Computed values

Compound  Symmetry  System  Method  Remark  Result
ordered Ga$_{0.75}$Al$_{0.25}$P  P$\bar{4}$3m  Be substitutional on Ga, ordered phase of the alloy  DD-RSH-CAM + a hydrogenic model with r²SCAN's band mass  this method missed its lab check  transition level above valence band (0/-1) 0.08 eV; transition level below conduction band (0/-1) 2.30 eV
outward migration of atomic sulfur at the scandium-terminated (010) surface of ScSi  -  axes c < a < b, 1.7 S atoms/nm², from its most stable site 2.15 to 4.3 Å deep to that up to 2.15 Å deep  rev-vdW-DF2  not checked against measurements; metastable, as a structure with a displaced host atom lies over 1 eV lower; a whole plane shifted sideways, so it may depend on the slab's size; a lower route may have been missed; the saddle leads to a state with a displaced host atom; not the effective barrier, as the route passes a lower minimum that would trap the atom  energy of the saddle point relative to the starting site (without zero-point energy) 1.24 eV